Ca impurity in Pd₂Si (space group P-62m, #189) (chemical-potential range limited by precipitation of the pure elements or by vacancies forming spontaneously, without other compounds as competing phases) was studied in optB86b-vdW on r2SCAN geometries (remark: the same calculation in r2SCAN missed its lab check; this route is in doubt), where its Q (V_Pd mechanism, equilibrium, Pd-rich, from the most stable site) equals 3.66 eV and its equilibrium activation energy Q for diffusion via Pd vacancies in the Si-rich limit, measured from its lowest-energy site equals 1.57 eV.
An O atom (bonded to 3 In at 2.06 to 2.14 Å) in amorphous indium gallium zinc oxide with an atomic ratio of In:Ga:Zn = 4:1:1 (sample 6, generated by quenching, no defect introduced) was studied in r2SCAN with semicore states (remark: such values missed their lab check; a learned potential made the glass), where its ¹⁷O quadrupolar coupling constant C_Q equals 4.05 MHz.
The reaction N-Zr(NMe2)3* + N2H4 → N-Zr(NMe2)2(NHNH2)* + HNMe2 (co-reactant's ligand exchange; following N-H* + Zr(NMe2)4 → N-Zr(NMe2)3* + HNMe2; the grafted Zr is bonded to one NH and one NH2 of the surface) on β-Si₃N₄(0001) with respective NH₂ and NH surface densities of 6.0 and 6.0 nm⁻² (simulation cell of area 1.50 nm²) was studied in HSE06-D3(BJ)//r2SCAN+rVV10, where its slab ε_LUMO referenced to the vacuum level (after the step, any evolved gas removed) equals -1.05 eV.
Within LAK ΔSCF on r2SCAN geometries, an O atom (neighbours Zn at 1.89 Å (which has 4 O), In at 2.04 Å (4 O), In at 2.20 Å (6 O)) in amorphous indium gallium zinc oxide with an atomic ratio of In:Ga:Zn = 2:3:1 (sample 3, generated by quenching, no defect introduced) (remark: not checked against measurements; a learned potential made the glass) is found to have an O 1s XPS binding energy shift vs. the mean over O atoms in the defect-free film of -0.84 eV.
the Si(NHSiH₃)F₂-NHSiH₃ + NH₄⁺/HF₂⁻ reaction in water (Si–N cleavage, silicon nitride cluster model) (explicit solvation by 3 extra waters, 1 molar etchant in preassociated form, associative channel) was studied in PBE0-D3(BJ)/SMD//B3LYP-D4 (remark: this method missed its lab check), where its free energy of adduct intermediate IM3 with respect to the isolated reactants at 25 °C equals -20.8 kJ mol⁻¹, its relative Gibbs energy of intermediate 4 (adduct, 25 °C, separated reactants taken as zero) equals -22.5 kJ mol⁻¹, its ΔG_TS4 relative to the sum of the isolated reactants (Si-N scission, T = 25 °C) equals -5.6 kJ mol⁻¹ and its Gibbs free energy of the product complex relative to the separated reactants at 25 °C equals -37.2 kJ mol⁻¹.
Within r2SCAN+rVV10 on r2SCAN geometries, an extra Ni atom in amorphous As2Se3 (charge -1, Fermi level at mid-gap, mean over cells' lowest sites) (remark: not checked against measurements; a learned potential made the glass; the guest binds to a flaw of the glass in some cells) is found to have an insertion energy relative to bulk Ni of -0.12 eV and a solution energy with a gas-phase Ni atom as reference of -4.96 eV.
Within RPBE//rev-vdW-DF2, CH₂ on Ir(111) with 1.9 hfac nm⁻² preadsorbed (1.61 nm² cell, hfac: hexafluoroacetylacetonate) (remark: the same calculation in rev-vdW-DF2 missed its lab check on clean surfaces; an adsorbed state may be short-lived; the clean surface's cell may differ in width) is found to have a coverage-induced change in adsorption energy from the clean surface (positive if weaker) of 0.12 eV.
Within harmonic transition-state theory on optB88-vdW//rev-vdW-DF2, the reaction cyclo[CCCH2CCHCHCHCH]* → CH2CCHCHCHCHCC* on Al/Cu-terminated θ-CuAl2(101) (remark: the same calculation in rev-vdW-DF2 missed its lab check on barriers) is found to have a log₁₀ of the forward rate constant kf (s⁻¹) at 200 °C of 3.2, a log₁₀ of the forward rate constant kf (s⁻¹) at 300 °C of 5.2, a log₁₀ of the forward rate constant kf (s⁻¹) at 400 °C of 6.6 and a log10(k_rev/s⁻¹) at 300 °C of 4.8.
the gas-phase dissociation SnH3(hmds)⁺ → SnH3⁺ + hmds (hmds: bis(trimethylsilyl)amido) was studied in ωB97M-V//ωB97X-D3(BJ) (remark: not checked against measurements), where its fragmentation energy at 0 K equals 3.03 eV.
Within HSE06, C(O) in m-O₂Zr (O site with 3 Zr ligands, mean bond length 2.09 Å, net spin moment 1 μB when the charge is +3 and 2 μB when it is +2) (remark: it has rearranged away from the named sites; one charge is never the lowest (negative U); the spin is unsure; the host also self-traps holes; such energies were too low in their lab check) is found to have a vertical transition energy for radiative hole capture, initial charge state +2 of 1.02 eV.
Ir(W) in O₃W (space group P2₁/c, #14) was studied in DD-RSH-CAM (remark: spin-orbit coupling matters here, and is left out; less sure for a partly filled d or f shell), where its (+2/+1) double donor level above the valence band equals 1.23 eV, its (+2/+1) double donor level below the conduction band equals 2.63 eV, its (+1/0) donor level above the valence band equals 1.71 eV, its (+1/0) donor level below the conduction band equals 2.15 eV, its (0/-1) acceptor level above the valence band equals 2.00 eV and its (0/-1) acceptor level below the conduction band equals 1.86 eV.
Within ωB97X-D3(BJ), gaseous ScH(tBu)2⁺ (doublet, cation of: bis(tert-butyl)hydridoscandium) is found to have a distance from central Sc to ligand H of 1.803 Å, a minimum center–ligand bond length r(Sc–C) of 2.062 Å, a max. central atom-ligand distance d(Sc-C) of 2.378 Å, a C-Sc-C bond angle of 114 deg, a minimum bond angle θ(C–Sc–H) of 122 deg and a maximum C-Sc-H angle of 124 deg.
a layer of atomic F on the Mo(110) surface (10.7 F atoms/nm²) was studied in BEEF-vdW on rescaled rev-vdW-DF2 geometries (remark: the same calculation in rev-vdW-DF2 missed its lab check on pure metals), where its mean E_ads per F from HF(g) with release of ½ H₂(g), negative for exothermic adsorption equals -1.24 eV.
ZrO₂:La (Pca2₁, 6.25% cation-site substitution, 1.56% of O sites vacant for charge balance) (+1% biaxial strain relative to the polar phase's (111) plane, lowest-energy orientation for this phase, one Zr₃₀La₂O₆₃ SQS cell) was studied in HSE06 on r2SCAN+rVV10 geometries (remark: not checked against measurements), where its E_HOMO − E_HOMO(polar Pca2_1 film), anion-aligned equals 0.00 eV and its CBM position referenced to the CBM of the polar Pca21 film, using anion alignment equals 0.00 eV.
gaseous TeEtCl (name: chloro(ethyl)tellurium) was studied in binary-encounter-Bethe (BEB) theory on G0W0 levels//ωB97X-D3(BJ) (remark: this method missed its lab check), where its maximum total electron-impact ionization cross section equals 15.1 Å².
zincblende Al₀.₆₇Sc₀.₃₃N with 8.33% of the cations replaced by Hf and 8.33% of the anions by C (fully relaxed, single Al₂₈Sc₁₆Hf₄C₄N₄₄ SQS) was studied in LDA (remark: not checked against measurements), where its a equals 4.554 Å.
atomic Cl adsorbed on Ni/Si-terminated NiSi(111) precovered with 0.6 iPr-dad per nm² (1.54 nm² cell, iPr-dad: 1,4-diisopropyl-1,4-diazabutadiene) was studied in rev-vdW-DF2, where its q_ads (Bader) equals -0.75 e, its work function shift upon adsorption equals 0.13 eV and its maximum harmonic vibrational wavenumber of the adsorbate equals 301 cm⁻¹.
A Ga atom (neighbours O at 1.84, 1.88 and 1.95 Å; H at 1.54 Å; nearest metal Zn at 2.86 Å; 1.54 Å from the defect) at an O vacancy holding one H (charge -1; as H on metal; the missing O was bonded to 2 Ga and 1 Zn; nearest metals Ga at 1.7 Å, Zn at 1.9 Å, Ga at 2.5 Å, Zn at 3.2 Å and Ga at 3.3 Å) in amorphous indium gallium zinc oxide with an atomic ratio of In:Ga:Zn = 1:3:6 was studied in LAK on r2SCAN geometries (remark: such values missed their lab check; a learned potential made the glass; it may ionize in a larger cell; metals trap two of the electrons, and in HSE06 such forms are almost never as stable as charge +1), where its ⁷¹Ga QCC (C_Q) equals -29.2 MHz and its EFG asymmetry parameter η equals 0.48.
Iridium diffusing by the vacancy mechanism in NTi (space group Fm-3m, #225) (occupying the N lattice site, associated with a missing N atom) was studied in optB86b-vdW on r2SCAN geometries (remark: not checked against measurements; activation energies built on it missed their lab check), where its Em (3D) equals 3.15 eV and its energy of the highest solute–vacancy exchange transition state above the lowest-energy solute–vacancy pair equals 1.23 eV.
Within HSE06 on r2SCAN+rVV10 geometries, Sc/P co-substituted Pca2₁ HfO₂ (Sc on 3.12% of cation sites, P on 3.12% of cation sites) (fully relaxed, single Hf₃₀ScPO₆₄ SQS) (remark: not checked against measurements) is found to have a computed Eg (counting any defect levels) of 5.90 eV.
Chromium diffusing by the vacancy mechanism in RuTi (space group Pm-3m, #221) (occupying the Ru lattice site, associated with a missing Ru atom) was studied in RPBE on r2SCAN geometries (remark: the same calculation in r2SCAN missed its lab check; an upper bound), where its diffusion activation energy at constant vacancy concentration equals 3.97 eV.
A gain peak (mostly the Si-H stretch of SiH2 bonded to two Si) in the infrared difference spectrum (after less before, reacting groups only, field normal to the surface, 20 cm-1 line width) of the step Si2H6(g) → Si2H5* + H* (at the two atoms of one dimer (bare Si and bare Si)) on clean 2×1-reconstructed Si(001) surface (simulation cell of 2.4 nm²) was studied in r2SCAN+rVV10 (remark: not checked against measurements; the product may have lower forms), where its increase in IIR per cell, reported as one line of the same peak amplitude equals 8.2 km/mol.
Li(Zn) in ordered Mg₀.₂₅Zn₀.₇₅Se (space group P-43m, #215) (chemically ordered alloy) was studied in HSE06 (remark: this charge state isn't settled), where its nearest-neighbor Li-Se distance (charge state +1) equals 2.37 Å, its Li displacement from the ideal lattice site, charge state +1 equals 0.53 Å, its nearest-neighbor Li-Se distance (charge state -1) equals 2.49 Å and its Li displacement from the ideal lattice site, charge state -1 equals 0.01 Å.
An In atom (bonded to 5 O; to 6 O without the defect; 2.28 Å from the defect) at an O vacancy (charge +2; the missing O was bonded to 3 In; nearest metals In at 2.0 Å, In at 2.3 Å, In at 2.4 Å, Ga at 3.1 Å and Ga at 3.4 Å) in amorphous indium gallium zinc oxide with an atomic ratio of In:Ga:Zn = 3:2:1 was studied in r²SCAN (remark: not checked against measurements; a learned potential made the glass; without the cell's charged background, about 0.2 eV higher per unit of positive charge; with the core hole its sign may differ), where its initial-state contribution to the In 1s binding energy shift from the average over In atoms in the defect-free film equals 0.41 eV and its change in the atom's initial-state In 1s binding energy on introducing the defect equals 0.41 eV.